Simulation summary

## Si (Fd-3m), Pd dopant on the Si lattice site at the Shockley partial with 90° between its line and Burgers vector, Burgers vector 1/6⟨112⟩, line along ⟨110⟩, glide plane (111), core structure: glide set, with the single-period reconstruction, one defect per 15.4 Å of line
DFT-r2SCAN results
dNN(Pd) at the dislocation core, q = 0: 2.33 Å
q_Löwdin(Pd) at the dislocation core, defect charge q = 0: 0.40 e
lowest-energy site to core center distance (q = 0): 0.8 Å
excess Voronoi cell volume in the defect-free core at its preferred segregation site (charge state 0): 0.0 %

## an extra Pd atom in hydrogenated amorphous silicon carbonitride (SiCN:H) with 39% H, charge +1, mean over cells' lowest sites
DFT-r2SCAN results
remark: this method missed its lab check; the glass is a bond-switching model
distance between Pd and the closest atom: 1.84 Å